Boltzmann equation in the hybrid HSE06 run on MgCdSi2As4 (space group I-4, No. 82) finished: share of the lattice thermal conductivity that is tunnelling between modes at 300 K by the Boltzmann equation in HSE06 = 1.00 %, ratio of the best direction's lattice thermal conductivity to the worst's at 300 K by the Boltzmann equation in HSE06 = 1.12, lattice thermal conductivity in its worst direction at 300 K by the Boltzmann equation in HSE06 = 9.68 W/(m K), mean width of the phonons, as a share of their frequency, at 300 K by the Boltzmann equation in HSE06 = 0.70 %, mean lattice thermal conductivity in HSE06 at 300 K = 10.5 W/(m K)
DFT (r2SCAN) run on NaCaP (space group P-62m, No. 189), (0001) face (remark: perhaps lowered by a distortion) finished: surface energy = 0.8 J/m²